PBEsol on r2SCAN geometries gives interstitial Be (Be_i) diffusion in cubic Ta (space group Im-3m) (remark: not checked against measurements) a solution energy at the highest saddle point, relative to bulk Be of 2.98 eV.
RPBE on r2SCAN geometries predicts that interstitial Li (Li_i) diffusion in cubic Nb (space group Im-3m) (remark: not checked against measurements) has a solution energy at the highest saddle point, relative to bulk Li of 3.41 eV.
optB86b-vdW on r2SCAN geometries predicts that Na migration by the interstitial mechanism in TaN (space group P-62m) (remark: not checked against measurements; may not be converged with the cell's size) has a solution energy at the highest saddle point, relative to bulk Na of 10.94 eV.
r2SCAN predicts that interstitial Rh (Rh_i) diffusion in hexagonal TiB2 (titanium boride) (space group P6/mmm) (remark: not checked against measurements; may not be converged with the cell's size) has a solution energy at the highest saddle point, relative to bulk Rh of 10.39 eV.
optB86b-vdW on r2SCAN geometries gives interstitial Mg (Mg_i) diffusion in hexagonal ZrB2 (zirconium boride) (space group P6/mmm) (remark: not checked against measurements; may not be converged with the cell's size) a solution energy at the highest saddle point, relative to bulk Mg of 12.36 eV.
RPBE on r2SCAN geometries gives Cr migration by the interstitial mechanism in Ti5Si3 (space group P63/mcm) (remark: not checked against measurements) a solution energy at the highest saddle point, relative to bulk Cr of 2.58 eV.